When N bound to the Ti vacancy in TiSi (titanium silicide) (space group Pnma, No. 62) is calculated with r²SCAN (remark: not checked against measurements), the log10 of the vacancies per host atom needed to trap half of the N (100 °C) is -9.2, the log10 of the vacancies per host atom needed to trap half of the N (400 °C) is -5.1 and the log10 of the vacancies per host atom needed to trap half of the N (800 °C) is -3.2.

We ran binary-encounter-Bethe (BEB) theory on Hartree-Fock orbitals with an ωB97M-V threshold on gaseous AlH(iBu) (name: hydrido(isobutyl)aluminium) (remark: not checked against measurements) and found that its peak total electron-impact ionization cross section is 14.7 Å² and its electron energy at the peak of the ionization cross section is 66 eV.

We ran ωB97X-D3(BJ) on gaseous RuOBr2⁻ (doublet, anion of: dibromooxoruthenium) and found that its zero-point energy is 0.118 eV.

When the gas-phase protolysis IrCp(CO)2 + HCl → IrCl(CO)2 + CpH is calculated with PBE0-D3(BJ)//ωB97X-D3(BJ) (remark: the same calculation in ωB97M-V missed its lab check on transition metals' reaction enthalpies), the reaction enthalpy at 298 K is 96.7 kJ/mol.

We ran ωB97M-V//ωB97X-D3(BJ) on the gas-phase dissociative electron attachment e⁻ + InMe2I → InMe2 + I⁻ (remark: not checked against measurements) and found that its thermochemical threshold energy at 0 K is 0.21 eV.

We ran binary-encounter-Bethe (BEB) theory on Hartree-Fock orbitals with an ωB97M-V threshold on gaseous Al(allyl)Me2 (name: (allyl)dimethylaluminium) (remark: not checked against measurements) and found that its total electron-impact ionization cross section at 10 eV is 0.295 Å², its total electron-impact ionization cross section at 12 eV is 0.961 Å², its total electron-impact ionization cross section at 15 eV is 2.48 Å², its total electron-impact ionization cross section at 20 eV is 6.29 Å², its total electron-impact ionization cross section at 30 eV is 11.6 Å² and its total electron-impact ionization cross section at 50 eV is 15.7 Å².

We ran r²SCAN on HSE06 geometries on Co$_{\mathrm{Ga}}$ in GaN (gallium nitride) (charge -1, spin 3/2, about C3v symmetry, nucleus: N with 3 Ga at 1.91 Å and 1 Co at 2.03 Å, 2.03 Å from the atom with the most spin, mean of 4 alike) and found that its quadrupole coupling eQVzz/h of ¹⁴N is -1.03 MHz and its net spin on the atom (in its Voronoi cell) is 0.080 electrons.

When CHFI⁺ formation from gas-phase CHFBrI (e⁻ + CHFBrI → CHFI⁺ + Br + 2e⁻) is calculated with B2GP-PLYP-D3(BJ)//ωB97X-D3(BJ) (remark: this method's mean absolute error is over its lab check's limit), the thermochemical threshold energy at 0 K is 10.75 eV.

When the reaction Ti(N(CH3)2)4(g) + 2 Al(CH3)2Cl(g) → TiAl(s) + Al(CH3)Cl2(g) + 1/2 HN(CH3)2(g) + 7/2 CH3NCH2(g) + 3 CH4(g) is calculated with ωB97M-V with measured sublimation enthalpies and rev-vdW-DF2's formation energy of the solid (remark: this method missed its lab check), the reaction enthalpy at 298 K is 2.51 eV.

When Ru(cyclo[C(CHCH$_3$)CHCHCHCH]) adspecies on the (10$\bar{1}$1) surface of ruthenium is calculated with RPBE//rev-vdW-DF2 (remark: the same calculation in rev-vdW-DF2 missed its lab check), the formation energy (against Ru(s), CH4(g) and H2(g)) is 7.86 eV.

When the gas-phase protolysis CuI + N2H4 → Cu(NH2NH) + HI is calculated with ωB97M-V//ωB97X-D3(BJ) (remark: this method missed its lab check on transition metals' reaction enthalpies), the reaction enthalpy at 298 K is 189.1 kJ/mol, the Gibbs energy of reaction at 100 °C and 1 bar is 187.3 kJ/mol, the Gibbs energy of reaction at 200 °C and 1 bar is 186.5 kJ/mol, the Gibbs energy of reaction at 300 °C and 1 bar is 185.5 kJ/mol and the Gibbs energy of reaction at 400 °C and 1 bar is 184.4 kJ/mol.

We ran HSE06+rVV10 on r²SCAN+rVV10 geometries on one Re atom on free-standing graphene with a divacancy whose 4 rim atoms are replaced by O (remark: the same calculation in r2SCAN+rVV10 missed its lab check; a lower state that displaces an atom of the sheet isn't counted) and found that its energy relative to an adatom on the pristine sheet (at its deepest site) is -2.21 eV.

When the initial uptake of HfCl4 after the inhibitor (dimethylamino)trimethylsilane (100 Pa; a layer with a one-molecule gap in each cell wherever it stays) on bare Co(0001) as against amorphous SiO$_2$ with 4.1 × 10¹⁴ OH/cm² (P$_{prec}$ = 10 Pa) is calculated with transition-state theory on r²SCAN+rVV10 (no better than guessing on published processes) (remark: this method missed its lab check on sticking probabilities; first steps on ideal surfaces, not a film's selectivity; one patch of a glass that a learned potential made; the slab has a lower form; this approach missed its lab check on selectivity; uptake on Co(0001) may be too high; uptake on SiO2 may be too high), the log10 of the uptake rate on Co(0001) over that on SiO2 (150 °C) is 1.5 and the log10 of the uptake rate on Co(0001) over that on SiO2 (250 °C) is 2.0.

When one sodium atom on an unsupported, defect-free monolayer of 1T-PtS$_2$ is calculated with RPBE on r²SCAN+rVV10 geometries (remark: not checked against measurements), the barrier to pass through the sheet from where it lands is 4.59 eV.

When tetrakis(dimethylamido)hafnium adsorbed on a full inhibitor layer of 3-hexyne (bound by hexyne → C6H9* + ½ H2; 3.4 per nm²), less one molecule per cell, on bare cobalt(0001) (1.47 nm² surface unit cell) is calculated with transition-state theory on rev-vdW-DF2//r²SCAN+rVV10 (remark: not checked against measurements; with estimated vibrations), the log10 of the rate constant of molecular desorption in s⁻¹ (150 °C) is 12.0.

We ran harmonic transition-state theory on RPBE//rev-vdW-DF2 on the reaction Al(Me-amd)(CH3)2* → Al(Me-amd)(CH3)* + CH3* on Rh(111) (Me-amd: N,N'-dimethylacetamidinate) and found that its log10 of the forward rate constant in s⁻¹ (200 °C) is 8.6, its log10 of the forward rate constant in s⁻¹ (300 °C) is 9.3, its log10 of the forward rate constant in s⁻¹ (400 °C) is 9.8, its log10 of the backward rate constant in s⁻¹ (300 °C, per site at unit coverages) is 7.1 and its log10 of the reaction probability per collision from the gas (300 °C) is -11.5.